Simulation summary

bare Co(0001), surface Co atom (bonded to 9 Co, and to C of the adsorbate; 0.1 Å above the adsorbate-free surface's top heavy atom; one of 2 alike) beside the adsorbed product of the step OMe* → O* + CH3* (earlier: OMe is adsorbed alone), coverage 1.19 per nm²
functional: PBEsol ΔSCF on r2SCAN+rVV10 geometries
remark: its calibration, in a metal, may not carry over; the product may have lower forms; about the mean of a spin-split line
binding energy of the Co 2p3/2 photoemission line (zero at the Fermi level, calibrated using one measured line): 778.25 eV